| formula | symmetry | case | method | quadrupole coupling eQVzz/h of ⁶⁷Zn [MHz] | net spin on the atom (in its Voronoi cell) [electrons] |
|---|---|---|---|---|---|
| wurtzite ZnO | P6_3mc, no. 186 | v_Zn, charge -1, spin 1/2, about Cs symmetry, nucleus: Zn with 4 O at 1.96 to 1.99 Å, 3.55 Å from the atom with the most spin, mean of 2 alike | r²SCAN on HSE06 geometries | 3.26 | 0.000 |
| ZnGaInO4 | P2/m, no. 10 | N_O, Ga and Zn ordered in rows, charge 0, spin 1/2, on the O site with 2 Ga and 2 Zn at a mean 2.03 Å, about Cs symmetry, nucleus: Zn with 4 O at 1.95 to 1.99 Å, 2.5 Å from the atom with the most spin | DD-PBE0 on HSE06 geometries | -6.05 | 0.019 |